In2O3 (Ia-3) at a substitutional Ti doping level of 1.9×10²¹/cm³ (6.25% of In positions) (periodic array of neutral dopants, site beside 6 O, at the undoped r2SCAN lattice, site symmetry 2) was studied in r²SCAN (remark: not checked against measurements; another form is close in energy, and other methods may prefer it), where its average bond length around Ti equals 2.025 angstrom, its shortest Ti nearest-neighbor distance equals 1.933 angstrom, its longest Ti nearest-neighbor bond length equals 2.174 angstrom, its off-centre displacement of titanium equals 0.05 angstrom, its mean nearest-neighbour distance at the substitution site in the pristine host equals 2.189 angstrom and its average relative lattice constant change expected on relaxing the supercell equals -0.159 %.